Calculated properties

At the HSE06 with spin–orbit coupling level, electrons in Zn2SnGeN4 (space group I-4) shows a S at carrier concentration 1e+18 cm⁻³ and T = 300 K of -265 uV/K, a S at carrier concentration 1e+19 cm⁻³ and T = 300 K of -101 uV/K and a S at carrier concentration 1e+20 cm⁻³ and T = 300 K of -27 uV/K.
According to r2SCAN with spin–orbit coupling, holes in HfTiO4 (space group I-4m2) has a S at carrier concentration 1e+18 cm⁻³ and T = 300 K of 677 uV/K, a S at carrier concentration 1e+19 cm⁻³ and T = 300 K of 479 uV/K, a S at carrier concentration 1e+20 cm⁻³ and T = 300 K of 284 uV/K and a S at carrier concentration 1e+21 cm⁻³ and T = 300 K of 114 uV/K.
At the HSE06 with spin–orbit coupling level, holes in MgCdZn2S4 (space group I-42m) shows a S at carrier concentration 1e+18 cm⁻³ and T = 300 K of 591 uV/K, a S at carrier concentration 1e+19 cm⁻³ and T = 300 K of 395 uV/K, a S at carrier concentration 1e+20 cm⁻³ and T = 300 K of 214 uV/K and a S at carrier concentration 1e+21 cm⁻³ and T = 300 K of 83 uV/K.
According to r2SCAN with spin–orbit coupling, mobile holes (h⁺) in InS (indium monosulfide) (space group No. 166) has a S at carrier concentration 1e+18 cm⁻³ and T = 300 K of 467 uV/K, a S at carrier concentration 1e+19 cm⁻³ and T = 300 K of 272 uV/K, a S at carrier concentration 1e+20 cm⁻³ and T = 300 K of 104 uV/K and a S at carrier concentration 1e+21 cm⁻³ and T = 300 K of 25 uV/K.
According to r2SCAN with spin–orbit coupling, CB electrons in SrGeO$_{3}$ (strontium germanate) (space group No. 15) has a S at carrier concentration 1e+18 cm⁻³ and T = 300 K of -384 uV/K, a S at carrier concentration 1e+19 cm⁻³ and T = 300 K of -195 uV/K and a S at carrier concentration 1e+20 cm⁻³ and T = 300 K of -60 uV/K.
According to HSE06 with spin–orbit coupling, electrons in Na3RuH7 (space group P42/mnm) has a S at carrier concentration 1e+18 cm⁻³ and T = 300 K of -555 uV/K, a S at carrier concentration 1e+19 cm⁻³ and T = 300 K of -358 uV/K, a S at carrier concentration 1e+20 cm⁻³ and T = 300 K of -168 uV/K and a S at carrier concentration 1e+21 cm⁻³ and T = 300 K of -34 uV/K.
At the HSE06 with spin–orbit coupling level, CB electrons in ordered Sr$_{0.75}$Ca$_{0.25}$Se (space group No. 65) shows a S at carrier concentration 1e+18 cm⁻³ and T = 300 K of -488 uV/K, a S at carrier concentration 1e+19 cm⁻³ and T = 300 K of -293 uV/K, a S at carrier concentration 1e+20 cm⁻³ and T = 300 K of -119 uV/K and a S at carrier concentration 1e+21 cm⁻³ and T = 300 K of -29 uV/K.
According to HSE06 with spin–orbit coupling, CB electrons in Ag2 Ba3 S4 (space group No. 12) has a S at carrier concentration 1e+18 cm⁻³ and T = 300 K of -360 uV/K, a S at carrier concentration 1e+19 cm⁻³ and T = 300 K of -180 uV/K, a S at carrier concentration 1e+20 cm⁻³ and T = 300 K of -98 uV/K and a S at carrier concentration 1e+21 cm⁻³ and T = 300 K of -20 uV/K.
At the r2SCAN with spin–orbit coupling level, mobile holes (h⁺) in Ir1 P1 Te1 (space group No. 198) (remark: The undoped crystal's own electrons and holes change the coefficient by 10 μV/K or more up to 10¹⁸ per cm³ at 900 K, and the second set's often at heavier doping and lower temperature too. Those values hang on the gap, and on giving electrons and holes the same relaxation time. r2SCAN usually makes a gap too narrow. HSE06 gives these bands a gap of 1.45 eV) shows a S at carrier concentration 1e+18 cm⁻³ and T = 300 K of 528 uV/K, a S at carrier concentration 1e+19 cm⁻³ and T = 300 K of 332 uV/K, a S at carrier concentration 1e+20 cm⁻³ and T = 300 K of 155 uV/K and a S at carrier concentration 1e+21 cm⁻³ and T = 300 K of 50 uV/K.
According to r2SCAN with spin–orbit coupling, mobile holes (h⁺) in F8 Ge2 Sn1 (space group No. 12) has a S at carrier concentration 1e+18 cm⁻³ and T = 300 K of 724 uV/K, a S at carrier concentration 1e+19 cm⁻³ and T = 300 K of 526 uV/K, a S at carrier concentration 1e+20 cm⁻³ and T = 300 K of 328 uV/K and a S at carrier concentration 1e+21 cm⁻³ and T = 300 K of 140 uV/K.
According to r2SCAN with spin–orbit coupling, mobile holes (h⁺) in α-zinc metaphosphate has a S at carrier concentration 1e+18 cm⁻³ and T = 300 K of 760 uV/K, a S at carrier concentration 1e+19 cm⁻³ and T = 300 K of 562 uV/K, a S at carrier concentration 1e+20 cm⁻³ and T = 300 K of 366 uV/K and a S at carrier concentration 1e+21 cm⁻³ and T = 300 K of 186 uV/K.
According to r2SCAN with spin–orbit coupling, mobile holes (h⁺) in S3 Sn1 Sr1 (space group No. 62) (remark: The undoped crystal's own electrons and holes change the coefficient by 10 μV/K or more up to 10¹⁸ per cm³ at 900 K, and the second set's often at heavier doping and lower temperature too. Those values hang on the gap, and on giving electrons and holes the same relaxation time. r2SCAN usually makes a gap too narrow. HSE06 gives these bands a gap of 1.61 eV) has a S at carrier concentration 1e+18 cm⁻³ and T = 300 K of 620 uV/K, a S at carrier concentration 1e+19 cm⁻³ and T = 300 K of 422 uV/K, a S at carrier concentration 1e+20 cm⁻³ and T = 300 K of 226 uV/K and a S at carrier concentration 1e+21 cm⁻³ and T = 300 K of 56 uV/K.
At the HSE06 with spin–orbit coupling level, CB electrons in Al1 F1 O3 Te1 (space group No. 14) shows a S at carrier concentration 1e+18 cm⁻³ and T = 300 K of -650 uV/K, a S at carrier concentration 1e+19 cm⁻³ and T = 300 K of -453 uV/K, a S at carrier concentration 1e+20 cm⁻³ and T = 300 K of -261 uV/K and a S at carrier concentration 1e+21 cm⁻³ and T = 300 K of -109 uV/K.
According to r2SCAN with spin–orbit coupling, CB electrons in Al2 Fe3 Si3 (space group No. 2) (remark: The undoped crystal's own electrons and holes change the coefficient by 10 μV/K or more up to 10¹⁸ per cm³ at 300 K, up to 10²⁰ at 600 K and up to 10²¹ at 900 K, and the second set's often at heavier doping and lower temperature too. Those values, of which some even have their sign reversed, hang on the gap, and on giving electrons and holes the same relaxation time. HSE06 gives these bands a gap of 1.00 eV) has a S at carrier concentration 1e+18 cm⁻³ and T = 300 K of -707 uV/K, a S at carrier concentration 1e+19 cm⁻³ and T = 300 K of -523 uV/K, a S at carrier concentration 1e+20 cm⁻³ and T = 300 K of -329 uV/K and a S at carrier concentration 1e+21 cm⁻³ and T = 300 K of -155 uV/K.
At the r2SCAN with spin–orbit coupling level, CB electrons in GaS (gallium(II) sulfide) (space group No. 187) shows a S at carrier concentration 1e+18 cm⁻³ and T = 300 K of -605 uV/K, a S at carrier concentration 1e+19 cm⁻³ and T = 300 K of -407 uV/K, a S at carrier concentration 1e+20 cm⁻³ and T = 300 K of -212 uV/K and a S at carrier concentration 1e+21 cm⁻³ and T = 300 K of -50 uV/K.
According to HSE06 with spin–orbit coupling, holes in Te3SeO8 (space group P-1) has a S at carrier concentration 1e+18 cm⁻³ and T = 300 K of 656 uV/K, a S at carrier concentration 1e+19 cm⁻³ and T = 300 K of 458 uV/K, a S at carrier concentration 1e+20 cm⁻³ and T = 300 K of 261 uV/K and a S at carrier concentration 1e+21 cm⁻³ and T = 300 K of 78 uV/K.
According to HSE06 with spin–orbit coupling, mobile holes (h⁺) in alpha-cesium tin bromide has a S at carrier concentration 1e+18 cm⁻³ and T = 300 K of 134 uV/K and a S at carrier concentration 1e+19 cm⁻³ and T = 300 K of 46 uV/K.
At the HSE06 level, electrons in KTbS2 (space group R-3m) shows a S at carrier concentration 1e+18 cm⁻³ and T = 300 K of -531 uV/K, a S at carrier concentration 1e+19 cm⁻³ and T = 300 K of -334 uV/K, a S at carrier concentration 1e+20 cm⁻³ and T = 300 K of -152 uV/K and a S at carrier concentration 1e+21 cm⁻³ and T = 300 K of -42 uV/K.
At the r2SCAN with spin–orbit coupling level, CB electrons in scheelite-type samarium vanadate shows a S at carrier concentration 1e+18 cm⁻³ and T = 300 K of -743 uV/K, a S at carrier concentration 1e+19 cm⁻³ and T = 300 K of -545 uV/K, a S at carrier concentration 1e+20 cm⁻³ and T = 300 K of -349 uV/K and a S at carrier concentration 1e+21 cm⁻³ and T = 300 K of -172 uV/K.
At the HSE06 level, CB electrons in Ho1 Na1 Se2 (space group No. 166) shows a S at carrier concentration 1e+18 cm⁻³ and T = 300 K of -520 uV/K, a S at carrier concentration 1e+19 cm⁻³ and T = 300 K of -323 uV/K, a S at carrier concentration 1e+20 cm⁻³ and T = 300 K of -144 uV/K and a S at carrier concentration 1e+21 cm⁻³ and T = 300 K of -38 uV/K.
According to HSE06 with spin–orbit coupling, CB electrons in As1 Ca1 (space group No. 189) has a S at carrier concentration 1e+18 cm⁻³ and T = 300 K of -436 uV/K, a S at carrier concentration 1e+19 cm⁻³ and T = 300 K of -248 uV/K, a S at carrier concentration 1e+20 cm⁻³ and T = 300 K of -104 uV/K and a S at carrier concentration 1e+21 cm⁻³ and T = 300 K of -37 uV/K.
According to r2SCAN with spin–orbit coupling, CB electrons in Nd2 O4 (space group No. 12) has a S at carrier concentration 1e+18 cm⁻³ and T = 300 K of -561 uV/K, a S at carrier concentration 1e+19 cm⁻³ and T = 300 K of -364 uV/K, a S at carrier concentration 1e+20 cm⁻³ and T = 300 K of -185 uV/K and a S at carrier concentration 1e+21 cm⁻³ and T = 300 K of -76 uV/K.
At the r2SCAN with spin–orbit coupling level, electrons in SrBPO5 (space group P3121) shows a S at carrier concentration 1e+18 cm⁻³ and T = 300 K of -403 uV/K, a S at carrier concentration 1e+19 cm⁻³ and T = 300 K of -212 uV/K and a S at carrier concentration 1e+20 cm⁻³ and T = 300 K of -68 uV/K.
At the HSE06 with spin–orbit coupling level, holes in MgInF3 (space group C2/m) shows a S at carrier concentration 1e+18 cm⁻³ and T = 300 K of 648 uV/K, a S at carrier concentration 1e+19 cm⁻³ and T = 300 K of 451 uV/K, a S at carrier concentration 1e+20 cm⁻³ and T = 300 K of 257 uV/K and a S at carrier concentration 1e+21 cm⁻³ and T = 300 K of 87 uV/K.